Q: What does ωB97M-V//PBE0-D3(BJ) give for gaseous TiMe?
A: The E(BS doublet) − E(quartet) is 19.6 kJ mol⁻¹.

Q: What does ωB97M-V/SMD//B3LYP-D4 give for the second transition state in the aqueous cleavage of the Si-N bond of Si(OH)3-NHSiH3 (a cluster model of silicon nitride) by HF with acetic acid (3 further explicit waters, etchant at 1 mol/L, its parts already together, associative path; at this point: Si-N breaks)?
A: The Wiberg index of the scissile Si–N bond to the leaving group is 0.20, the charge of the central Si in Knizia's intrinsic atomic orbital scheme is 1.94 e and the net atomic charge of the leaving N from IAO population analysis is -0.98 e.

Q: What does a collision-limit estimate on r2SCAN-D4//PBE0-D3(BJ) give for the gas-phase reaction [AlH2(OMe)]2 → 2 AlH2(OMe) (remark: not checked against measurements)?
A: The upper bound on log10(k∞/s⁻¹) at 200 °C is -7.5, the upper bound on log10(k∞/s⁻¹) at 300 °C is -2.8 and the upper bound on log10(k∞/s⁻¹) at 400 °C is 0.5.

Task: estimate the transition-state theory on RPBE with rev-vdW-DF2's prefactor result for a single Cl adatom on bare β-Mo2N(001) (remark: the same calculation in r2SCAN+rVV10 missed its lab check on barriers).
Answer: hopping rate per path in the second easiest direction at 25 °C 7.8e+09 s⁻¹, hopping rate per path in the second easiest direction at 100 °C 2.3e+10 s⁻¹ and hopping rate per path in the second easiest direction at 250 °C 8e+10 s⁻¹

Q: What does r²SCAN give for Sb on C's site in C (space group Fd-3m) (net spin 0 μB at charge +1 and 1 μB at charge 0) (remark: one charge would lose its carrier to a band; depends on the cell's size; this method missed its lab check)?
A: The transition level ε(+/0) measured from the VBM is 4.36 eV and the transition level ε(+/0) measured down from the CBM is 0.00 eV.

Task: estimate the transition-state theory on HSE06-D3(BJ)//r2SCAN+rVV10 result for the reaction O-H* + Si2Cl6 → O-Si(SiCl3)Cl2* + HCl on amorphous SiO₂ with 4.1 OH per 100 Å² of surface (at a gas pressure of 10 Pa, in a 1.45 nm² simulation cell) (remark: not checked against measurements; one patch of a glass that a learned potential made; the slab has a lower form).
Answer: E_A (Arrhenius) for volatile product desorption at 250 °C 0.32 eV and 250 °C desorption rate constant of the gaseous product, as log10(k/s⁻¹) 12.0

Task: estimate the PBEsol + Landauer transport result for an F guest atom in an interstitial hole of the asymmetric 70° (10 6̄ 4̄ 1)/(8 6̄ 2̄ 9̄) grain boundary of A3 (hcp) Ru (rank 72 among 79 sites, lowest MLIP energy first, solute density 0.99 nm⁻²) (remark: the same calculation in r2SCAN missed its lab check on pure metals' clean boundaries; it moved off that site as it relaxed).
Answer: increase in resistance-area product over the clean boundary 0.124 fΩ m², resistance-area product 0.886 fΩ m², ⟨R⟩ for electrons impinging from the (10 6̄ 4̄ 1) grain 55.5 %, ⟨R⟩ for electrons impinging from the (8 6̄ 2̄ 9̄) grain 60.9 % and Landauer conductance per unit cross-sectional area 0.6566 ×10¹⁵ S/m²

Q: What does RPBE-D3//r2SCAN+rVV10 give for C₂H₆ adsorbed on the β-Si₃N₄(0001) surface bearing 6.0 F and 6.0 NH groups per nm² (coverage 0.67 × 10¹⁴ cm⁻², molecular state) (remark: not checked against measurements)?
A: The E_slab+ads − E_slab − E_ads,free is -0.27 eV.

Task: estimate the rev-vdW-DF2 result for Si-terminated tetragonal WSi₂(112) with one W atom 1.2 Å below the surface replaced by N (structural relaxation displaces nitrogen from the site).
Answer: N z-coordinate relative to the top atoms of the clean slab (positive towards vacuum) -0.29 Å, N offset from the lattice site 1.60 Å, closest nitrogen–silicon contact distance 1.75 Å, QTAIM charge of N -2.18 e and max. host atom displacement 0.99 Å

Task: estimate the RPBE + transition-state theory with a kT/h prefactor result for a Si_3≡Si• defect near the interface of the HfO₂/SiO₂/Si(001) stack (0.6 Å into the Si from interface 4, the lower (001) face of Si against SiO2, total charge 0, reaction: Si-H → H in one of that atom's back bonds) (remark: one path at one site in one model; the same calculation in HSE06 missed its lab check).
Answer: log10 of the ZPE-corrected forward rate constant in s⁻¹ at 125 °C -3.3, log10 of the ZPE-corrected forward rate constant in s⁻¹ at 400 °C 3.5, log10 of the ZPE-corrected reverse rate constant in s⁻¹ at 125 °C 10.8 and log10 of the ZPE-corrected reverse rate constant in s⁻¹ at 400 °C 11.9

Task: estimate the HSE06 on r2SCAN+rVV10 geometries result for monoclinic (P21/c) HfO₂ with Al on 6.25% and Y on 6.25% of cation sites and compensating vacancies on 3.12% of O sites (fully relaxed, single Hf₂₈Al₂Y₂O₆₂ SQS) (remark: not checked against measurements; the polar phase is strongly distorted).
Answer: energy relative to the polar orthorhombic Pca2_1 phase -59.1 meV per formula unit

Task: estimate the rev-vdW-DF2//r2SCAN+rVV10 result for the reaction SiH3CH3(g) + H* → SiH2CH3* + H2(g) (exchange with a surface group; the two bonds swap partners) at a surface Si atom on H-terminated Si(001)-(2×1) (cell area 2.36 nm²) (remark: not checked against measurements).
Answer: activation energy E_a measured from the adsorbed state 2.34 eV, energy of the transition state with respect to the infinitely separated reactants 2.08 eV, reverse energy barrier from the product state before desorption 2.42 eV and overall energy barrier including desorption (largest rise from any state to a subsequent one) 2.34 eV

Task: estimate the ωB97M-V//ωB97X-D3(BJ) result for the gas-phase dissociative ionization e⁻ + Zn(acac)2 → Zn(acac) + acac⁺ (rearranged) + 2 e⁻ (acac: acetylacetonato) (remark: not checked against measurements).
Answer: thermochemical threshold at 0 K 12.56 eV

Q: What does r2SCAN+rVV10 give for N adsorbed on clean Al(111), coverage 7.3 nm⁻² (0.83 nm² supercell) (remark: a rebuilt layer, which a real surface needn't reach)?
A: The mean net atomic charge (Bader) before modification, surface Al that gains 1 added N neighbors is 0.01 e, the avg. Al-Al back bond length, surface before modification, intact bonds, surface Al with 1 added N is 2.833 Å and the average length of the unbroken Al–Al back bonds after surface modification, for surface Al atoms with 1 added N attached is 2.863 Å.

Q: What does r²SCAN give for a Zn atom (bonded to 3 O; 3.74 Å from the defect) at interstitial H (charge -1; as H on metal; nearest metals Ga at 1.7 Å, Zn at 1.8 Å, Ga at 2.2 Å, Ga at 2.6 Å and In at 3.5 Å) in amorphous phase of In-Ga-Zn-O with 1:3:6 cation stoichiometry (remark: such values missed their lab check; a learned potential made the glass; usually not the lowest form at this charge)?
A: The ⁶⁷Zn NMR quadrupolar coupling parameter C_Q is 58.7 MHz and the quadrupolar asymmetry parameter η_Q is 0.21.

Task: estimate the r²SCAN result for Ru on N's site in Ta2N (space group P-31m) (the lowest of the inequivalent sites) (remark: not checked against measurements).
Answer: dissolution energy of Ru with bulk Ru and N₂ as reference states 7.42 eV

Task: estimate the harmonic transition-state theory on rev-vdW-DF2 result for the step in which adsorbed CH₃CH(CH₃)NC(CH₃)NC(CH₃)CH₃ and adsorbed O react to give adsorbed CH₃CH(CH₃)NC(CH₃)NC(CH₂)CH₃ and adsorbed OH on Cu(111) (remark: this method missed its lab check on barriers).
Answer: base-10 logarithm of the per-site forward rate constant in s⁻¹ at 200 °C and unit coverages 13.0, base-10 logarithm of the per-site forward rate constant in s⁻¹ at 300 °C and unit coverages 13.1, base-10 logarithm of the per-site forward rate constant in s⁻¹ at 400 °C and unit coverages 13.1 and log₁₀(k_−1/s⁻¹), reverse step, per site with θ = 1 for each reacting adsorbate, T = 300 °C 6.0

Task: estimate the HISS result for substitutional F on the O site in amorphous In-Zn-O (In:Zn = 5:1) (O position with first-shell Zn at 1.86, 1.98 Å and In at 2.04 Å in the undefected host, E_F at the CB minimum, (1/2)F₂ and (1/2)O₂ as energy references) (remark: a learned potential made the glass; not checked against measurements; one site in one model; the ion has left its site, so it's more like an interstitial near a neutral vacancy; includes a lasting rearrangement of the glass).
Answer: defect formation energy, q = -1 -0.48 eV

Q: What does r2SCAN+rVV10 give for a substrate-free Hf₀.₅Zr₀.₅O₂ film with a thickness of 12 cation layers, cut parallel to the (011) plane of the polar Pca21 crystal (polarization along c, alternating Hf and Zr planes, 1 F⁻ adsorbed on the positive surface and as many O replaced by F on the negative surface per 37 Å² cell) (remark: not checked against measurements)?
A: The CN_eff (cation layer 7 from the polarization's positive face) is 6.8, the CN_eff (cation layer 8 from the polarization's positive face) is 6.8, the CN_eff (cation layer 9 from the polarization's positive face) is 6.8, the CN_eff (cation layer 10 from the polarization's positive face) is 6.7, the CN_eff (cation layer 11 from the polarization's positive face) is 6.8 and the CN_eff (cation layer 12 from the polarization's positive face) is 5.3.

Task: estimate the transition-state theory on PBE0-D3(BJ) result for the gas-phase reaction SnH3(NHtBu) → SnH3(NH2) + Me2C=CH2 (remark: not checked against measurements).
Answer: log10[k∞(200 °C)/s⁻¹] -15.5, log10[k∞(300 °C)/s⁻¹] -10.4 and log10[k∞(400 °C)/s⁻¹] -6.9

Q: What does r2SCAN+rVV10 give for the band of the O-H stretch of weakly hydrogen-bonded OH bonded to two Al (3 modes per cell) at the reacting site before the step O-H* + O-HfCl3* → (O)2HfCl2* + HCl (earlier: HfCl4 binds at O-H and loses Cl as HCl) on hydroxylated α-Al₂O₃(0001) with a bridging OH density of 15.3 nm⁻² (1.4 nm² surface cell) (remark: such values missed their lab check in r2SCAN+rVV10; rough for a hydrogen-bonded group)?
A: The band position with Morse anharmonic correction is 3517 cm^-1.

Task: estimate the harmonic transition-state theory on r2SCAN+rVV10//rev-vdW-DF2 result for the splitting of cyclo[CH(O)CH₂CH₂CHCHCH] into cyclohexa-1,3-diene and atomic oxygen on rhodium (111) (all species adsorbed) (chd: 1,3-cyclohexadiene) (remark: the same calculation in rev-vdW-DF2 missed its lab check on barriers; the slab's lower magnetic state isn't used).
Answer: log10 k_fwd (s⁻¹) at 200 °C 5.6, log10 k_fwd (s⁻¹) at 300 °C 7.0, log10 k_fwd (s⁻¹) at 400 °C 8.0 and log₁₀(k_−1/s⁻¹), reverse step, per site with θ = 1 for each reacting adsorbate, T = 300 °C 1.8

Q: What does PBE0-D3(BJ)//ωB97X-D3(BJ) give for gaseous BCl3(NHMe2) (name: trichloro(dimethylamine)boron) (remark: not checked against measurements; the ion is at best metastable; a dipole-bound anion wouldn't show in this basis)?
A: The electron affinity (adiabatic, anion in loosely held pieces) is -0.41 eV.

Task: estimate the binary-encounter-Bethe (BEB) theory on Hartree-Fock orbitals with an ωB97M-V threshold result for gaseous SnF(NH2)3 (name: triamidofluorotin) (remark: not checked against measurements).
Answer: k_ion (Maxwellian electrons, k_BT = 2 eV) 2.3e-16 m³/s, k_ion (Maxwellian electrons, k_BT = 3 eV) 2e-15 m³/s, k_ion (Maxwellian electrons, k_BT = 5 eV) 1.3e-14 m³/s and k_ion (Maxwellian electrons, k_BT = 10 eV) 7.3e-14 m³/s

Task: estimate the r2SCAN+rVV10 result for polar orthorhombic (Pca21) ZrO2 with Sc on 3.12% of the cation sites and Nb on 3.12% of the cation sites (stress-free, one quasi-random Zr30ScNbO64 cell, lowest unconstrained path found for polarization reversal in 32 formula units).
Answer: cell volume per cation at the saddle point 33.84 Å3 and theoretical energy gap (at the transition state) 3.82 eV

Task: estimate the transition-state theory on optB88-vdW//r2SCAN+rVV10 result for Mo(C6H6)2 adsorbed on a full inhibitor layer of acetylacetone (enol) (bound by Hacac → C5H7O2* + ½ H2; 3.3 per nm²) on clean Mo(110) (surface cell area 1.54 nm²) (remark: not checked against measurements; a structure isn't fully relaxed; with estimated vibrations).
Answer: Arrhenius E_des for intact molecular desorption at 250 °C 0.56 eV, log10 of the first-order rate constant for molecular desorption in s⁻¹ at 150 °C 9.8, log10 of the first-order rate constant for molecular desorption in s⁻¹ at 250 °C 11.1 and log10 of the first-order rate constant for molecular desorption in s⁻¹ at 350 °C 11.9

Task: estimate the detailed balance with unit sticking on r2SCAN+rVV10//rev-vdW-DF2 result for HF adsorbate on Al₃Ta(110), Al-terminated (remark: the same calculation in rev-vdW-DF2 missed its lab check on binding energies).
Answer: lg(k_des/s⁻¹) at T = 200 °C 10.7, lg(k_des/s⁻¹) at T = 300 °C 11.2 and lg(k_des/s⁻¹) at T = 400 °C 11.5

Task: estimate the HSE06-D3//r2SCAN+rVV10 result for SiH₂I₂ on AlN(0001) where each top Al atom carries either NH₂ (three in four) or NH₃ (one in four) (coverage 1.00 × 10¹⁴ cm⁻², molecular state) (remark: not checked against measurements; the slab has an unscreened polarization field).
Answer: E_slab+ads − E_slab − E_ads,free -0.58 eV

Task: estimate the PBEsol (partly with r2SCAN force constants) + T-matrix and Boltzmann transport result for H on N's site in wurtzite InN (space group P63mc) (charge +2, no free-carrier scattering, 1e20 defects/cm³, averaged over directions) (remark: the same calculation in r2SCAN missed its lab check on dopants that give free carriers; the defect's scattering is probably a little low; the host's gap nearly or wholly closes in this functional; rough, as an atom is too loosely held to be harmonic).
Answer: LTC at 300 K with a 20 nm boundary MFP 8.75 W/m-K, LTC at 300 K with a 100 nm boundary MFP 16.5 W/m-K and LTC at 300 K with a 1000 nm boundary MFP 25.1 W/m-K

Q: What does transition-state theory on RPBE with r2SCAN+rVV10's prefactor give for an individual Cl atom on an uncovered TiN(100) substrate (remark: the same calculation in r2SCAN+rVV10 missed its lab check on barriers; the program warned about an electronic state)?
A: The rate constant k_hop(25 °C) per path, easiest direction is 1.3e+06 s⁻¹, the rate constant k_hop(100 °C) per path, easiest direction is 2.3e+07 s⁻¹, the rate constant k_hop(250 °C) per path, easiest direction is 6.1e+08 s⁻¹ and the rate constant k_hop(400 °C) per path, easiest direction is 3.7e+09 s⁻¹.

Task: estimate the ωB97M-V/SMD//B3LYP-D4 result for the second intermediate in the aqueous cleavage of the Si-N bond of Si(OH)2-NH in the ring Si(OH)2NH(SiH2NH)3 (a cluster model of silicon nitride) by acid hydrolysis with H3O⁺ (3 further explicit waters, etchant at 1 mol/L, associative path; at this point: adduct).
Answer: Wiberg index of the scissile Si–N bond to the leaving group 0.33, charge of the central Si in Knizia's intrinsic atomic orbital scheme 1.82 e and net atomic charge of the leaving N from IAO population analysis -0.95 e

Task: estimate the r2SCAN+rVV10 result for In-substituted wurtzite AlN (16.7% of all cation sites) with substitution limited to every second c-plane cation layer (relaxed lattice, Al₄₀In₈N₄₈ simulation cell).
Answer: mean Born effective charge of Al, ⊥ c 2.56 e, mean Born dynamical charge of Al along [0001] or [001] (c axis) 2.70 e, mean Born effective charge of In, ⊥ c 2.64 e, mean Born dynamical charge of In along [0001] or [001] (c axis) 2.83 e, mean Born effective charge of N, ⊥ c -2.57 e and mean Born dynamical charge of N along [0001] or [001] (c axis) -2.72 e